ordered Ba0.5Ca0.5AgAs in #164, Pb on the Ag site, 1 in 8 by hybrid DFT (HSE06) (remark: doubtful) → total spin magnetic moment of the cell 0.500 μ_B, largest local magnetic moment (spin contribution) 0.063 μ_B
ordered Ge2.5Si2.5C in #156, neutral Si vacancy (next to 3 C and 1 Ge), 36-atom cell by hybrid DFT (HSE06) (remark: doubtful) → total spin magnetic moment of the cell 0.500 μ_B, largest local magnetic moment (spin contribution) 0.052 μ_B
TlRuF6 in #148, Pb on the Ru site, 1 in 4 by DFT-PBEsol → total spin magnetic moment of the cell 8 μ_B, largest local magnetic moment (spin contribution) 1.634 μ_B
ZnCd5Se2Te4 in #156, As on the Te site (site 2 of 4), 1 in 16 by DFT (LDA) (remark: doubtful) → total spin magnetic moment of the cell 0.174 μ_B, largest local magnetic moment (spin contribution) 0.053 μ_B